Computed values

When GaAlAs2 (P3m1) is calculated with PBEsol, the mass per unit volume is 4.484 g cm⁻³, the mean nearest-neighbor separation is 2.453 Å, the cell length a is 4.000 Å, the length of lattice vector c is 6.587 Å and the As-site bond length averaged over the 4 nearest neighbours is 2.457 Å.

When tetragonal MnCo6Pt (No. 123) (+2% axial strain along [110] at fixed cross-section) is calculated with PBEsol (remark: doubtful), the net spin moment is 0.68 μB/atom.

When orthorhombic ZrTiSi4 (No. 22) (at 2.5 GPa) is calculated with vdW-DF2, the volume is 16.3 Å³ per atom.

When trigonal Co2Au3In3 (No. 156) (+3% axial strain along [0001] at fixed cross-section) is calculated with r²SCAN+rVV10, the net spin moment is 0.44 μB/atom.

We ran GLLB-SC on wurtzite CuCl (No. 186) (uniaxial strain ∥ [11-20]: -1%) and found that its calculated energy band gap is 2.53 eV. In experiments on unstrained CuCl (γ), the band gap is 3.4 eV (direct).

When monoclinic Nb2AsP (No. 7) (-1.5% (001) biaxial strain) is calculated with MACE-MPA-0 (machine-learned potential), the E_strain is 8.940 meV atom⁻¹ and the avg. in-plane stress (+ = tension) is -5.949 GPa.

We ran PBE on Pb2HgS2Te (P3m1) and found that its formation enthalpy is -0.32 eV/atom.

We ran r2SCAN on α-alane (AlH3) (uniaxial strain ∥ [0001]: +2%) (remark: without LO-TO splitting) and found that its highest Γ-point phonon frequency is 2038 cm^-1.

We ran PBEsol on orthorhombic BaPbSn2O6 (No. 38) (+0.5% (001) biaxial strain) and found that its calculated E_g (direct) is 1.695 eV.

When monoclinic In2GaAlN4 (No. 6) is calculated with PET-OMAD-S+D3(BJ) (machine-learned potential), the volume is 12.8 Å³ per atom.

We ran LDA on ZrHfSi2 (Pmmm) (on the lattice of ZrTiSi2) (remark: doubtful) and found that its density of states within about 0.2 eV of the Fermi energy is 0.378 states/eV per atom.

We ran PBEsol on Ca2ZrTaO6 (P4/mmm) and found that its lowest ω_opt(Γ) (< 0 if imaginary) is -141.7 cm^-1.